First-principles data

| compound | symmetry | system | functional | result |
|---|---|---|---|---|
| Co2Cu2AlIn | P3m1 | 2 + 2 superlattice | SevenNet-0 (machine-learned potential) | formation energy per atom 0.15 eV/atom |
| GaSe | - | nanosheet, 2L, θ = 180°, Se atop Se | PBEsol+D3(BJ) | interlayer binding energy of the bilayer 0.317 J m⁻² |